Simulation summary

r2SCAN+rVV10 gives a C atom (bonded to O and Co; C-O 1.14 Å, C-Co 1.78 Å; one of 3 alike) of intact adsorbed dicobalt hexacarbonyl tert-butylacetylene on bare α-Al2O3(0001) (coverage 0.73 per nm²) (remark: a bond of the surface opens) a height above the adsorbate-free surface's top heavy atom of 5.1 Å.
r2SCAN+rVV10 gives an F atom (bonded to W, and to Hf of the surface; F-W 2.15 Å, F-surface Hf 2.13 Å) of intact adsorbed WF6 on bare monoclinic HfO2(001) (coverage 0.95 per nm²) (remark: the surface is metastable, as it has a lower form; at best metastable, as a reacted form is lower; a bond of the surface opens) a height above the adsorbate-free surface's top heavy atom of 0.7 Å.
r2SCAN+rVV10 gives an N atom (in C11H24N3Zr; bonded to 2 C and Zr; N-C 1.45 Å, N-Zr 2.06 Å) of reacted ZrCp(NMe2)3 (turned into C11H24N3Zr (with H from the slab, on O)) on β-Si3N4 (0001) facet functionalized with OH at 6.0/nm² and NH at 6.0/nm² (adsorbate coverage of 0.67 per nm²) (remark: the surface is metastable, as it has a lower form; other products may be lower) a height above the adsorbate-free surface's top heavy atom of 2.1 Å.